DFT results

Within PBE0, trigonal W2S3Se (space group P3m1) is found to have a calculated widest DOS gap near the Fermi level E_F of 2.149 eV and a calculated HOMO-LUMO energy gap ΔE_HL of 2.149 eV.

Within DFT (PBEsol), a neutral Ge vacancy in Ti5Ge3 (space group P63/mcm) (32-atom cell) is found to have a mean density of states in a window of roughly ±0.4 eV centred on E_F of 0.863 states/eV per atom.

Within DFT (PBE), a sheet of Sc4Sb4SeS5Te6 (remark: doubtful) is found to have an ionization potential of 5.5 eV.

Within DFT-LDA, the (100) surface of Ga3P2As (space group I-4m2) (5.8 Å film) is found to have a surface energy γ of 1.0 J m-2.